DFT results

Si(100)-(2×1), with one Cl on each dimer atom, SiHCl3 adsorbed, 1.18 nm² cell, gas at 10 Pa by transition-state theory on optB88-vdW//r2SCAN+rVV10 (remark: not checked against measurements) => log10 of the equilibrium fractional coverage by the intact molecule, ignoring reactions (250 °C) -9.0
bare ruthenium(0001), MoO2Cl2 adsorbed on a full inhibitor layer of ethanol (bound by EtOH → C2H5O* + ½ H2; 5.7 per nm²), less one molecule per cell,, A = 1.57 nm², P = 10 Pa by transition-state theory on optB88-vdW//r2SCAN+rVV10 (remark: not checked against measurements; it binds more strongly between the inhibitors; the adsorbed precursor is ionized, so this holds only at about one per cell; with estimated vibrations) => log10 of the equilibrium fractional coverage by the intact molecule, ignoring reactions (400 °C) -7.7
a-Al2O3 with a surface OH coverage of 7.2 per nm², 1,3-dimethylimidazol-2-ylidene adsorbed, A = 1.11 nm², P = 10 Pa by transition-state theory on optB88-vdW//r2SCAN+rVV10 (remark: not checked against measurements; one patch of a glass that a learned potential made; the slab has a lower form) => log10 of the equilibrium fractional coverage by the intact molecule, ignoring reactions (250 °C) 0.0
SiOCH, modeled as methylated amorphous SiO2 with 2.8 Si-CH3 and 1.4 OH per nm², HfCl4 adsorbed on a full inhibitor layer of acetic acid (bound by AcOH + OH* → C2H3O2* + H2O; 0.7 per nm²), A = 1.45 nm², P = 10 Pa by transition-state theory on ωB97M-V//r2SCAN+rVV10 (remark: not checked against measurements; one patch of a glass that a learned potential made; the slab may have a lower form; with estimated vibrations) => log10 of the equilibrium fractional coverage by the intact molecule, ignoring reactions (250 °C) -2.8
a-Si3N4 slab terminated by NH2 (4.3 nm⁻²) and NH (4.3 nm⁻²), bis(ethylcyclopentadienyl)ruthenium adsorbed on a full inhibitor layer of benzoic acid (bound by PhCOOH + NH2* → C7H5O2* + NH3; 4.3 per nm²), less one molecule per cell,, A = 1.16 nm², P = 10 Pa by transition-state theory on ωB97M-V//r2SCAN+rVV10 (remark: not checked against measurements; one patch of a glass that a learned potential made; the slab has a lower form; with estimated vibrations) => log10 of the equilibrium fractional coverage by the intact molecule, ignoring reactions (250 °C) -5.5
a-HfO2 with a surface OH coverage of 6.7 per nm², iodoethane adsorbed, A = 1.19 nm², P = 10 Pa by transition-state theory on optB88-vdW//r2SCAN+rVV10 (remark: not checked against measurements; one patch of a glass that a learned potential made) => log10 of the equilibrium fractional coverage by the intact molecule, ignoring reactions (250 °C) -4.4
clean TiN (100) facet, tetrakis(ethylmethylamido)hafnium adsorbed, A = 1.16 nm², P = 10 Pa by transition-state theory on rev-vdW-DF2//r2SCAN+rVV10 (remark: not checked against measurements; crowded by its periodic images) => log10 of the equilibrium fractional coverage by the intact molecule, ignoring reactions (250 °C) -0.1
bare W(110), HfCl4 adsorbed on a full inhibitor layer of 3-hexyne (bound by hexyne → C6H9* + ½ H2; 3.4 per nm²), less one molecule per cell,, 1.48 nm² cell, gas at 10 Pa by transition-state theory on rev-vdW-DF2//r2SCAN+rVV10 (remark: not checked against measurements; with estimated vibrations) => log10 of the equilibrium fractional coverage by the intact molecule, ignoring reactions (250 °C) -8.4
a-TiO2 with a surface OH coverage of 4.1 per nm², HfCl4 adsorbed on a full inhibitor layer of 3-hexyne (bound by hexyne + H* → C6H11*; 2.7 per nm²), less one molecule per cell,, A = 1.46 nm², P = 10 Pa by transition-state theory on r2SCAN+rVV10 (remark: not checked against measurements; one patch of a glass that a learned potential made; with estimated vibrations) => log10 of the equilibrium fractional coverage by the intact molecule, ignoring reactions (250 °C) 0.0
bare Mo(110), MoCl5 adsorbed on a full inhibitor layer of 2,2,6,6-tetramethyl-3,5-heptanedione (enol) (bound by Hthd → C11H19O2* + ½ H2; 1.3 per nm²), less one molecule per cell,, 1.54 nm² cell, gas at 10 Pa by transition-state theory on r2SCAN+rVV10 (remark: not checked against measurements; with estimated vibrations) => log10 of the equilibrium fractional coverage by the intact molecule, ignoring reactions (400 °C) 0.0
bare copper(111), MoO2Cl2 adsorbed on a full inhibitor layer of butanethiol (bound by BuSH → C4H9S* + ½ H2; 6.1 per nm²), A = 1.48 nm², P = 10 Pa by transition-state theory on rev-vdW-DF2//r2SCAN+rVV10 (remark: not checked against measurements; with estimated vibrations) => log10 of the equilibrium fractional coverage by the intact molecule, ignoring reactions (400 °C) -9.6
bare cobalt(0001), (ethylcyclopentadienyl)(pyrrolyl)ruthenium adsorbed, A = 0.84 nm², P = 10 Pa by transition-state theory on r2SCAN+rVV10 (remark: crowded by its periodic images; the adsorbed molecule has a nearly broken bond) => log10 of the equilibrium fractional coverage by the intact molecule, ignoring reactions (250 °C) 0.0